First-principles data

DFT-r2SCAN gives magnesium incorporated on the cobalt sublattice in MnCoGe (space group P6<sub>3</sub>/mmc, No. 194) (1/12 substitution) (remark: doubtful) a total spin magnetic moment of the cell of 51.4 Bohr magnetons.

DFT-r2SCAN gives a neutral La interstitial in Fr2LaAgBr6 (space group Fm-3m) (40-atom cell) a total spin magnetic moment of the cell of 1 Bohr magnetons and a maximum atom-resolved spin moment of 0.331 Bohr magnetons.

DFT-HSE06 predicts that a neutral missing selenium atom (site 3 of 5) in a sheet of Hf<sub>3</sub>Zr<sub>2</sub>Se<sub>10</sub> (periodic cell with 30 atoms) (remark: doubtful: the k-mesh, or the interpolation on it, may be too coarse) has a total spin magnetic moment of the cell of 0.000 Bohr magnetons and a maximum atom-resolved spin moment of 0.048 Bohr magnetons.

DFT-r2SCAN predicts that a neutral missing phosphorus atom in CrPO<sub>5</sub> (space group Cc, No. 9) (periodic cell with 28 atoms) has a total spin magnetic moment of the cell of 1 Bohr magnetons.

DFT-r2SCAN predicts that a neutral native manganese interstitial in Cs<sub>2</sub>LiMnH<sub>6</sub> (space group P-3, No. 147) (periodic cell with 30 atoms) has a total spin magnetic moment of the cell of 9 Bohr magnetons and a maximum atom-resolved spin moment of 3.880 Bohr magnetons.

rev-vdW-DF2 predicts that Na substituting for In in InN (space group F-43m) (1 in 16) has a total spin magnetic moment of the cell of 1.939 Bohr magnetons and a maximum atom-resolved spin moment of 0.231 Bohr magnetons.

r2SCAN0 gives a neutral missing silver atom in CsAgCl<sub>2</sub> (space group P4/nmm, No. 129) (periodic cell with 32 atoms) (remark: doubtful) a total spin magnetic moment of the cell of 1 Bohr magnetons.

r2SCAN+D3(BJ)-ATM predicts that Ru substituting for Ga in rock-salt GaN (space group Fm-3m) (1 in 16) has a total spin magnetic moment of the cell of 1 Bohr magnetons and a maximum atom-resolved spin moment of 0.654 Bohr magnetons.

BLYP+D3 predicts that lithium incorporated on the silicon sublattice (site 2 of 3) in HP2-silicon(IV) sulfide (1/12 substitution) has a total spin magnetic moment of the cell of 1 Bohr magnetons and a maximum atom-resolved spin moment of 0.411 Bohr magnetons.

MS1 predicts that silver incorporated on the silicon sublattice (site 2 of 5) in 15R-carborundum (1/20 substitution) has a total spin magnetic moment of the cell of 1.003 Bohr magnetons and a maximum atom-resolved spin moment of 0.158 Bohr magnetons.

DFT-PBEsol predicts that a neutral O interstitial in InMnVF6 (space group P312) (27-atom cell) has a total spin magnetic moment of the cell of 19 Bohr magnetons and a maximum atom-resolved spin moment of 4.263 Bohr magnetons.

DFT-PBEsol gives tin incorporated on the indium sublattice in CsPbInCl<sub>6</sub> (space group P312, No. 149) (doped with 16.7% tin) a total spin magnetic moment of the cell of 1 Bohr magnetons and a maximum atom-resolved spin moment of 0.283 Bohr magnetons.

DFT-PBEsol predicts that nitrogen incorporated on the oxygen sublattice in palladium(II) oxide chloride (Pd<sub>2</sub>OCl<sub>2</sub>) (space group I4<sub>1</sub>/amd, No. 141) (doped with 25% nitrogen) (remark: doubtful) has a total spin magnetic moment of the cell of 0.253 Bohr magnetons and a maximum atom-resolved spin moment of 0.029 Bohr magnetons.

PBEsol+U predicts that Ga substituting for Zn in PdZnF6 (space group R-3) (1 in 4) has a total spin magnetic moment of the cell of 0.934 Bohr magnetons and a maximum atom-resolved spin moment of 0.193 Bohr magnetons.

PBEsol+D3(BJ) gives potassium incorporated on the barium sublattice (8-fold site) in Ba<sub>3</sub>Sn<sub>2</sub>O<sub>7</sub> (space group P2/m, No. 10) (1/6 substitution) a total spin magnetic moment of the cell of 0.997 Bohr magnetons and a maximum atom-resolved spin moment of 0.199 Bohr magnetons.

rSCAN gives a neutral missing aluminum atom (site 4 of 4) in Al<sub>3</sub>P<sub>2</sub>As (space group P-4m2, No. 115) (periodic cell with 48 atoms) (remark: doubtful: the moment doesn't fit the electron count, so bands are partly filled on this k-mesh) a total spin magnetic moment of the cell of 0.778 Bohr magnetons and a maximum atom-resolved spin moment of 0.083 Bohr magnetons.

DFT-r2SCAN predicts that In<sub>3</sub>TiGa<sub>5</sub>Sb<sub>9</sub> (space group Cc, No. 9) (distant pair) has a total spin magnetic moment of the cell of 2 Bohr magnetons, a maximum atom-resolved spin moment of 0.941 Bohr magnetons and a pair interaction energy E<sub>int</sub> (negative values indicate attraction) of 0.010 eV.

vdW-DF2 predicts that I substituting for Se (2-fold site) in a sheet of GaSe2 (1 in 48) has a total spin magnetic moment of the cell of 1 Bohr magnetons and a maximum atom-resolved spin moment of 0.182 Bohr magnetons.

PBEsol+D3(BJ) gives gold incorporated on the germanium sublattice in germanium disulphide (GeS<sub>2</sub>) (space group P4<sub>2</sub>/nmc, No. 137) (1/8 substitution) (remark: doubtful: it relaxed to a cell whose proportions differ from the given one's by over 8%) a total spin magnetic moment of the cell of 0.880 Bohr magnetons and a maximum atom-resolved spin moment of 0.065 Bohr magnetons.

DFT-PBEsol predicts that iron incorporated on the zinc sublattice (site 2 of 2) in CaZn<sub>2</sub>O<sub>3</sub> (space group P3m1, No. 156) (1/8 substitution) (remark: doubtful: the moment doesn't fit the electron count, so bands are partly filled on this k-mesh) has a total spin magnetic moment of the cell of 4.375 Bohr magnetons and a maximum atom-resolved spin moment of 3.600 Bohr magnetons.

DFT-r2SCAN predicts that hafnium incorporated on the bismuth sublattice in a sheet of NiBi<sub>2</sub>F<sub>8</sub> (1/6 substitution) (remark: not the ground state) has a total spin magnetic moment of the cell of 5 Bohr magnetons and a maximum atom-resolved spin moment of 1.537 Bohr magnetons.

DFT-PBEsol gives a neutral La vacancy (6-fold site) in La4N2O3 (space group C2/m) (45-atom cell) a total spin magnetic moment of the cell of 2.997 Bohr magnetons and a maximum atom-resolved spin moment of 0.863 Bohr magnetons.

r2SCAN+D4 predicts that a neutral sodium-on-mercury antisite defect in NaHgF<sub>3</sub> (space group R3c, No. 161) (periodic cell with 40 atoms) has a total spin magnetic moment of the cell of 1 Bohr magnetons and a maximum atom-resolved spin moment of 0.079 Bohr magnetons.

DFT-r2SCAN predicts that Ta substituting for Zr in SrLa2ZrO6 (space group R3) (1 in 4) has a total spin magnetic moment of the cell of 1 Bohr magnetons and a maximum atom-resolved spin moment of 0.335 Bohr magnetons.

DFT-HSE06 predicts that a neutral missing iodine atom (next to 2 Ga and 1 Y) in YGaI<sub>4</sub> (space group C2/m, No. 12) (periodic cell with 36 atoms) (remark: doubtful) has a total spin magnetic moment of the cell of 1 Bohr magnetons.

r2SCAN+rVV10 gives a neutral missing molybdenum atom (next to 3 S and 3 Se) in Mo<sub>2</sub>SSe<sub>2</sub>Te (space group P3m1, No. 156) (periodic cell with 24 atoms) (remark: doubtful) a total spin magnetic moment of the cell of 0.000 Bohr magnetons.

DFT-r2SCAN gives magnesium incorporated on the bismuth sublattice (site 2 of 2) in SrBi<sub>2</sub>O<sub>4</sub> (space group C2/m, No. 12) (1/8 substitution) a total spin magnetic moment of the cell of 1 Bohr magnetons and a maximum atom-resolved spin moment of 0.787 Bohr magnetons.

TASK gives a neutral native nitrogen interstitial in ScAl<sub>5</sub>N<sub>6</sub> (space group P3m1, No. 156) (periodic cell with 48 atoms) a total spin magnetic moment of the cell of 1 Bohr magnetons and a maximum atom-resolved spin moment of 0.384 Bohr magnetons.

N12 predicts that ruthenium incorporated on the tin sublattice in stannic sulfide (SnS<sub>2</sub>) (space group I4<sub>1</sub>/amd, No. 141) (1/8 substitution) has a total spin magnetic moment of the cell of 1.984 Bohr magnetons and a maximum atom-resolved spin moment of 1.004 Bohr magnetons.

DFT-PBEsol predicts that oxygen incorporated on the fluorine sublattice in rubidium hexafluorozirconate (Rb<sub>2</sub>ZrF<sub>6</sub>) (space group P-3m1, No. 164) (1/18 substitution) has a total spin magnetic moment of the cell of 1 Bohr magnetons and a maximum atom-resolved spin moment of 0.827 Bohr magnetons.

r2SCAN+rVV10 gives hydrogen incorporated on the oxygen sublattice (next to 4 La) in pyrochlore-type lanthanum zirconium oxide (1/28 substitution) a total spin magnetic moment of the cell of 1 Bohr magnetons and a maximum atom-resolved spin moment of 0.064 Bohr magnetons.

rVV10 predicts that nitrogen incorporated on the oxygen sublattice (site 1 of 3) in IrS<sub>2</sub>O<sub>8</sub> (space group C2/m, No. 12) (1/24 substitution) has a total spin magnetic moment of the cell of 2 Bohr magnetons and a maximum atom-resolved spin moment of 0.473 Bohr magnetons.